Computed values

Within ωB97X-D3(BJ), the transition state for gas-phase ligand exchange between SiBr₄ and SiH₂I₂ to give SiBr₃I and SiH₂BrI (singlet reaction channel) is found to have an absolute frequency of the imaginary mode of 95 1/cm and a Hirshfeld fragment charge (first reactant) of -0.17 e.

Within ωB97X-D3(BJ), the transition state of the gas-phase protolysis W((CH3)3CN)2(N(CH3)2)2 + HCOOH → W((CH3)3CN)2(N(CH3)2)(HCOO) + HN(CH3)2 (singlet reaction channel) is found to have an absolute frequency of the imaginary mode of 106 1/cm and a Hirshfeld fragment charge (first reactant) of 0.11 e.

the first transition state in the aqueous cleavage of the Si-N bond of Si(NH2)3-NHSi(OH)3 (a cluster model of silicon nitride) by HF with H3O⁺ (3 further explicit waters, etchant at 1 mol/L, its parts already together, associative path; at this point: Si-F forms) was studied in B3LYP-D4/C-PCM, where its imaginary-mode frequency ν_i (magnitude) equals 120 1/cm.

Within ωB97X-D3(BJ), the transition state for the protolysis reaction RhF₆ + HN(CH₃)₂ → Rh(N(CH₃)₂)F₅ + HF in the gas phase (quartet (S = 3/2) route) is found to have an absolute frequency of the imaginary mode of 197 1/cm, a Hirshfeld fragment charge (first reactant) of -0.36 e and a total spin population on the atoms of the first reactant of 2.06.

Within ωB97X-D3(BJ), the transition state of the gas-phase ligand exchange PtH2(MeCp)(CH3) + BH3 → PtH3(MeCp) + BH2CH3 (singlet path) is found to have an absolute frequency of the imaginary mode of 283 1/cm, a Pt–B bond length (additional bond between the reactants) of 2.38 Å, a Pt-B Mayer bond order (extra bond between the reactants) of 0.30 and a Hirshfeld fragment charge (first reactant) of 0.22 e.

Within B3LYP-D4/C-PCM, the saddle point for breaking the Y-O bond of the YCl₂(H₂O)-OY(OH)₂(H₂O) cluster (Y₂O₃ model) by the OH⁻ anion in water (3 further explicit waters, etchant at 1 mol/L, hydrolysis; at this point: Y-O breaks) is found to have an imaginary-mode frequency ν_i (magnitude) of 78 1/cm.

the transition state of the gas-phase protolysis AlH(CH3)2 + CH3C(O)OH → AlH(CH3C(O)O)(CH3) + CH4 (singlet path) was studied in ωB97X-D3(BJ), where its absolute frequency of the imaginary mode equals 1028 1/cm and its Hirshfeld fragment charge (first reactant) equals -0.06 e.

the transition state for gas-phase ligand exchange between SiHCl₃ and BBr₃ to give SiBrCl₃ and BHBr₂ (singlet reaction channel) was studied in ωB97X-D3(BJ), where its absolute frequency of the imaginary mode equals 84 1/cm, its Si–B bond length (additional bond between the reactants) equals 2.48 Å, its Si-B Mayer bond order (extra bond between the reactants) equals 0.17 and its Hirshfeld fragment charge (first reactant) equals 0.09 e.

Within ωB97X-D3(BJ), the transition state of the gas-phase protolysis Si(CH3)3(N(CH3)2) + CH3C(O)OH → Si(CH3)2(N(CH3)2)(OC(CH3)(O)) + CH4 (singlet reaction channel) is found to have an absolute frequency of the imaginary mode of 1149 1/cm and a Hirshfeld fragment charge (first reactant) of 0.11 e.

Within ωB97X-D3(BJ), the transition state of the gas-phase protolysis Si(CH3)4 + PH3 → CH3Si(CH3)2PH2 + CH4 (singlet path) is found to have an absolute frequency of the imaginary mode of 1003 1/cm, a Si–H bond length (additional bond between the reactants) of 1.73 Å, a Si-H Mayer bond order (extra bond between the reactants) of 0.25 and a Hirshfeld fragment charge (first reactant) of 0.21 e.

Within ωB97X-D3(BJ), the transition state of the gas-phase protolysis Hf(N(CH3)2)3Cp + CH3OH → Hf(N(CH3)2)3(CH3O) + CpH (singlet reaction channel) is found to have an absolute frequency of the imaginary mode of 1119 1/cm and a Hirshfeld fragment charge (first reactant) of 0.01 e.

Within ωB97X-D3(BJ), the gas-phase TS for protolytic formation of SiH₃OOH from SiH₃N(CH₃)₂ and H₂O₂ with release of HN(CH₃)₂ (singlet reaction channel) is found to have an absolute frequency of the imaginary mode of 980 1/cm and a Hirshfeld fragment charge (first reactant) of 0.17 e.

TS(SiH₃N(CH₃)₂ + O → SiH₃N(CH₂)(CH₃) + OH, gas-phase abstraction) (triplet PES) was studied in ωB97X-D3(BJ), where its absolute frequency of the imaginary mode equals 222 1/cm, its Hirshfeld fragment charge (first reactant) equals 0.12 e and its total spin population on the atoms of the first reactant equals 0.33.

Within ωB97X-D3(BJ), the transition state of the gas-phase ligand exchange Al(CH3CH(CH3)O)(CH3)2 + GeH4 → AlH(CH3CH(CH3)O)(CH3) + GeH3CH3 (singlet reaction channel) is found to have an absolute frequency of the imaginary mode of 384 1/cm, an Al–Ge bond length (additional bond between the reactants) of 2.70 Å, an Al-Ge Mayer bond order (extra bond between the reactants) of 0.31 and a Hirshfeld fragment charge (first reactant) of -0.04 e.

Within ωB97X-D3(BJ), the transition state of the gas-phase protolysis MgCp2 + N2H4 → Mg(NH2NH)Cp + CpH (singlet reaction channel) is found to have an absolute frequency of the imaginary mode of 572 1/cm and a Hirshfeld fragment charge (first reactant) of 0.10 e.

Within ωB97X-D3(BJ), the transition state for gas-phase ligand exchange between Ti(C₂H₅)Cl₃ and Zn(C₂H₅)₂ to give Ti(C₂H₅)₂Cl₂ and Zn(C₂H₅)Cl (singlet reaction channel) is found to have an absolute frequency of the imaginary mode of 27 1/cm, a Ti–Zn bond length (additional bond between the reactants) of 2.80 Å, a Ti-Zn Mayer bond order (extra bond between the reactants) of 0.17 and a Hirshfeld fragment charge (first reactant) of -0.15 e.

Within ωB97X-D3(BJ), the gas-phase TS for protolytic formation of ZrI₄ from ZrClI₃ and HI with release of HCl (singlet reaction channel) is found to have an absolute frequency of the imaginary mode of 488 1/cm and a Hirshfeld fragment charge (first reactant) of -0.06 e.

Within ωB97X-D3(BJ), the transition state of the gas-phase abstraction Mo((CH3)3CN)2(N(CH3)2)2 + H → Mo((CH3)3CN)2(CH3NCH2)(N(CH3)2) + H2 (doublet path) is found to have an absolute frequency of the imaginary mode of 1093 1/cm, a Hirshfeld fragment charge (first reactant) of 0.07 e and a total spin population on the atoms of the first reactant of 0.48.

the transition state of the gas-phase silylation Mo(CH2CHCH2)Cp(CO)2 + SiH2Cl2 → Mo(SiHCl2)Cp(CO)2 + CH3CHCH2 (singlet reaction channel) was studied in ωB97X-D3(BJ), where its absolute frequency of the imaginary mode equals 428 1/cm, its Mo–H bond length (additional bond between the reactants) equals 1.70 Å, its Mo-H Mayer bond order (extra bond between the reactants) equals 0.43, its C–Si bond length (additional bond between the reactants) equals 2.60 Å, its C-Si Mayer bond order (extra bond between the reactants) equals 0.13 and its Hirshfeld fragment charge (first reactant) equals 0.18 e.

Within ωB97X-D3(BJ), the transition state for gas-phase ligand exchange between TaHCl₄ and SiH₄ to give TaH₂Cl₃ and SiH₃Cl (singlet reaction channel) is found to have an absolute frequency of the imaginary mode of 262 1/cm, a Ta–Si bond length (additional bond between the reactants) of 3.17 Å, a Ta-Si Mayer bond order (extra bond between the reactants) of 0.20 and a Hirshfeld fragment charge (first reactant) of 0.01 e.